Calculated properties

| crystal | symmetry | system | theory | remark | result |
|---|---|---|---|---|---|
| BaSi | Cmcm | neutral barium vacancy (V_Ba), Ba-rich | DFT (r2SCAN) | - | formation energy E_f 1.99 eV |
| InGaZnO4 | P2/m | fluorine in an interstitial position (F_i), ordered alloy | hybrid DFT (HSE06) | F_i(+1) can rearrange into a lower defect; F_i can rearrange into a lower defect | E(2+/+) - E_VBM 0.04 eV; E_CBM - E(2+/+) 2.95 eV; E(+/0) - E_VBM 0.42 eV; E_CBM - E(+/0) 2.56 eV |
| ullmannite (NiSbS) | - | (100) slab, top layer SbS, then Ni | DFT (r2SCAN) | - | E_surf 0.51 J/m^2 |
| Ca2BiO2(AsO4) | Cmc21 | arsenic vacancy (V_As) | r2SCAN with HSE06 band edges | further charges may be stable | unpaired electron count at charge +2 1; unpaired electron count at charge +1 0.00; unpaired electron count at charge 0 1; unpaired electron count at charge -2 1; unpaired electron count at charge -3 0.00; unpaired electron count at charge -5 0.00 |